First-principles data

Formula  Functional  Remark  Result
decomposition of surface-bound C₂H₂ to 2 surface-bound CH fragments on the Ir(211) facet  harmonic transition-state theory on optB88-vdW//rev-vdW-DF2  the same calculation in rev-vdW-DF2 missed its lab check on barriers  200 °C forward rate constant, log10(k/s⁻¹) 1.6; 300 °C forward rate constant, log10(k/s⁻¹) 3.6; 400 °C forward rate constant, log10(k/s⁻¹) 5.1; log10 of the reverse rate constant in s⁻¹ at 300 °C, per site at unit coverages 1.3; log10 of the probability of reaction per surface impingement from the gas at 300 °C 0.0
the reaction CH2CH* + O* → CH2C* + OH* on Rh(211)  harmonic transition-state theory on RPBE//rev-vdW-DF2  -  log10 of the forward rate coefficient in s⁻¹ per surface site at 200 °C, for unit coverages of the reactants 1.4; log10 of the forward rate coefficient in s⁻¹ per surface site at 300 °C, for unit coverages of the reactants 3.3; log10 of the forward rate coefficient in s⁻¹ per surface site at 400 °C, for unit coverages of the reactants 4.7; log10 of the reverse rate constant in s⁻¹ at 300 °C, per site at unit coverages 0.8
*CF₃C(O)O → *CF₂C(O)O + *F over Cu(111)  harmonic transition-state theory on RPBE//rev-vdW-DF2  -  200 °C forward rate constant, log10(k/s⁻¹) -4.0; 300 °C forward rate constant, log10(k/s⁻¹) -1.0; 400 °C forward rate constant, log10(k/s⁻¹) 1.1; log10 of the reverse rate constant in s⁻¹ at 300 °C, per site at unit coverages 10.2
the reaction CH3C(CH)CC(CH)CH3* + O* → CH3C(C)CC(CH)CH3* + OH* on Ru(10-11)  harmonic transition-state theory on rev-vdW-DF2  this method missed its lab check on barriers; close to its periodic image, so may depend on the cell's size  log10 of the forward rate coefficient in s⁻¹ per surface site at 200 °C, for unit coverages of the reactants 0.7; log10 of the forward rate coefficient in s⁻¹ per surface site at 300 °C, for unit coverages of the reactants 2.9; log10 of the forward rate coefficient in s⁻¹ per surface site at 400 °C, for unit coverages of the reactants 4.5; log10 of the reverse rate constant in s⁻¹ at 300 °C, per site at unit coverages 4.9
the reaction N(CH3)2* + NH3* → HN(CH3)2* + NH2* on Mo(321)  harmonic transition-state theory on r²SCAN+rVV10//rev-vdW-DF2  the same calculation in rev-vdW-DF2 missed its lab check on barriers  log10 of the forward rate coefficient in s⁻¹ per surface site at 200 °C, for unit coverages of the reactants 4.2; log10 of the forward rate coefficient in s⁻¹ per surface site at 300 °C, for unit coverages of the reactants 5.5; log10 of the forward rate coefficient in s⁻¹ per surface site at 400 °C, for unit coverages of the reactants 6.4; log10 of the reverse rate constant in s⁻¹ at 300 °C, per site at unit coverages 5.1
the reaction NH* → H* + N* on Ni/Si-terminated NiSi(010) (axes b < a < c)  harmonic transition-state theory on rev-vdW-DF2  this method missed its lab check on barriers  200 °C forward rate constant, log10(k/s⁻¹) 0.3; 300 °C forward rate constant, log10(k/s⁻¹) 2.6; 400 °C forward rate constant, log10(k/s⁻¹) 4.2; log10 of the reverse rate constant in s⁻¹ at 300 °C, per site at unit coverages 3.1
the reaction CHCHCHC* → CCHCHC* + H* on Al/Ni-terminated NiAl(110)  harmonic transition-state theory on RPBE//rev-vdW-DF2  -  200 °C forward rate constant, log10(k/s⁻¹) 6.1; 300 °C forward rate constant, log10(k/s⁻¹) 7.4; 400 °C forward rate constant, log10(k/s⁻¹) 8.3; log10 of the reverse rate constant in s⁻¹ at 300 °C, per site at unit coverages 8.7
Al(CH₃CH(CH₂)CH₃)3I* → Al(CH₃CH(CH₂)CH₃)2I* + CH₃CH(CH₂)CH₃* on the Al-terminated Al₃Ta(110) surface  harmonic transition-state theory on r²SCAN+rVV10//rev-vdW-DF2  the same calculation in rev-vdW-DF2 missed its lab check on barriers; only an estimate, as no saddle converged  200 °C forward rate constant, log10(k/s⁻¹) 5.3; 300 °C forward rate constant, log10(k/s⁻¹) 6.4; 400 °C forward rate constant, log10(k/s⁻¹) 7.2; log10 of the reverse rate constant in s⁻¹ at 300 °C, per site at unit coverages 2.4
TiF₂* dissociation to TiF* and F* on C54-phase TiSi₂(131) with mixed Si/Ti termination (indexed with a < b < c)  harmonic transition-state theory on optB88-vdW//rev-vdW-DF2  the same calculation in rev-vdW-DF2 missed its lab check on barriers; the saddle has no imaginary mode on a rigid slab; the surface itself rearranges  200 °C forward rate constant, log10(k/s⁻¹) 0.9; 300 °C forward rate constant, log10(k/s⁻¹) 3.0; 400 °C forward rate constant, log10(k/s⁻¹) 4.4; log10 of the reverse rate constant in s⁻¹ at 300 °C, per site at unit coverages 10.6
SiI₂OH* → SiI₂* + OH* on Ru/Si-terminated RuSi(110) with the CsCl structure  harmonic transition-state theory on rev-vdW-DF2  this method missed its lab check on barriers  200 °C forward rate constant, log10(k/s⁻¹) -0.7; 300 °C forward rate constant, log10(k/s⁻¹) 1.6; 400 °C forward rate constant, log10(k/s⁻¹) 3.2; log10 of the reverse rate constant in s⁻¹ at 300 °C, per site at unit coverages 11.3
the reaction C2H2* → 2 CH* on Al-terminated Al3Ti(110)  harmonic transition-state theory on optB88-vdW//rev-vdW-DF2  the same calculation in rev-vdW-DF2 missed its lab check on barriers  200 °C forward rate constant, log10(k/s⁻¹) 6.4; 300 °C forward rate constant, log10(k/s⁻¹) 7.6; 400 °C forward rate constant, log10(k/s⁻¹) 8.5; log10 of the reverse rate constant in s⁻¹ at 300 °C, per site at unit coverages 8.1; log10 of the probability of reaction per surface impingement from the gas at 300 °C 0.0
elementary step CH₂OH* → CHOH* + H* at the Co/Si-terminated (100) surface of CoSi  harmonic transition-state theory on rev-vdW-DF2  this method missed its lab check on barriers  200 °C forward rate constant, log10(k/s⁻¹) 9.6; 300 °C forward rate constant, log10(k/s⁻¹) 10.3; 400 °C forward rate constant, log10(k/s⁻¹) 10.7; log10 of the reverse rate constant in s⁻¹ at 300 °C, per site at unit coverages 11.2
cleavage of hydrogen from surface-bound MoH₂, with MoH and H both staying adsorbed, on Mo₃Si(110) terminated by silicon  harmonic transition-state theory on r²SCAN+rVV10//rev-vdW-DF2  the same calculation in rev-vdW-DF2 missed its lab check on barriers  200 °C forward rate constant, log10(k/s⁻¹) 10.8; 300 °C forward rate constant, log10(k/s⁻¹) 11.2; 400 °C forward rate constant, log10(k/s⁻¹) 11.5
cleavage of hydrogen from surface-bound H₂O, with OH and H both staying adsorbed, on TaSi₂(101̄2) terminated by silicon  harmonic transition-state theory on r²SCAN+rVV10//rev-vdW-DF2  the same calculation in rev-vdW-DF2 missed its lab check on barriers; the surface itself rearranges  200 °C forward rate constant, log10(k/s⁻¹) 8.9; 300 °C forward rate constant, log10(k/s⁻¹) 9.4; 400 °C forward rate constant, log10(k/s⁻¹) 9.7; log10 of the reverse rate constant in s⁻¹ at 300 °C, per site at unit coverages -0.7; log10 of the probability of reaction per surface impingement from the gas at 300 °C -1.6
dissociation step *CH₃C → *CH₃ + *C on the (110) facet of IrAl terminated by both Al and Ir  harmonic transition-state theory on optB88-vdW//rev-vdW-DF2  the same calculation in rev-vdW-DF2 missed its lab check on barriers  200 °C forward rate constant, log10(k/s⁻¹) -7.6; 300 °C forward rate constant, log10(k/s⁻¹) -4.0; 400 °C forward rate constant, log10(k/s⁻¹) -1.5; log10 of the reverse rate constant in s⁻¹ at 300 °C, per site at unit coverages 5.3
the reaction SiHBr3* → SiHBr2* + Br* on Si-terminated TiSi(210) (axes b < c < a)  harmonic transition-state theory on RPBE//rev-vdW-DF2  it probably has a faster way to split  200 °C forward rate constant, log10(k/s⁻¹) 10.9; 300 °C forward rate constant, log10(k/s⁻¹) 11.2; 400 °C forward rate constant, log10(k/s⁻¹) 11.4; log10 of the reverse rate constant in s⁻¹ at 300 °C, per site at unit coverages 4.8; log10 of the probability of reaction per surface impingement from the gas at 300 °C -2.0
MoOBr₃(ad) → MoBr₃(ad) + O(ad) on β-Mo₂N(001) (Mo/N-terminated)  harmonic transition-state theory on rev-vdW-DF2  this method missed its lab check on barriers; a much lower path may exist; a reactant or product has no intact minimum  200 °C forward rate constant, log10(k/s⁻¹) -1.4; 300 °C forward rate constant, log10(k/s⁻¹) 1.2; 400 °C forward rate constant, log10(k/s⁻¹) 3.0
elementary step TiCl₄* → TiCl₃* + Cl* at the N/Ti-terminated (100) surface of TiN  harmonic transition-state theory on r²SCAN+rVV10//rev-vdW-DF2  the same calculation in rev-vdW-DF2 missed its lab check on barriers  200 °C forward rate constant, log10(k/s⁻¹) -0.5; 300 °C forward rate constant, log10(k/s⁻¹) 1.9; 400 °C forward rate constant, log10(k/s⁻¹) 3.6; log10 of the reverse rate constant in s⁻¹ at 300 °C, per site at unit coverages 8.2; log10 of the probability of reaction per surface impingement from the gas at 300 °C 0.0
the reaction AlCl2* → AlCl* + Cl* on Al/Co-terminated CoAl(110)  harmonic transition-state theory on rev-vdW-DF2  this method missed its lab check on barriers  200 °C forward rate constant, log10(k/s⁻¹) 10.6; 300 °C forward rate constant, log10(k/s⁻¹) 10.9; 400 °C forward rate constant, log10(k/s⁻¹) 11.2; log10 of the reverse rate constant in s⁻¹ at 300 °C, per site at unit coverages 8.3
CH₃Cl_ad → CH₃_ad + Cl_ad on Al-terminated γ-TiAl (110)  harmonic transition-state theory on r²SCAN+rVV10//rev-vdW-DF2  the same calculation in rev-vdW-DF2 missed its lab check on barriers; the energy of spin polarization is rev-vdW-DF2's; the program warned about an electronic state; the slab's lower magnetic state isn't used  200 °C forward rate constant, log10(k/s⁻¹) 3.1; 300 °C forward rate constant, log10(k/s⁻¹) 4.7; 400 °C forward rate constant, log10(k/s⁻¹) 5.9; log10 of the reverse rate constant in s⁻¹ at 300 °C, per site at unit coverages -6.8; log10 of the probability of reaction per surface impingement from the gas at 300 °C -6.9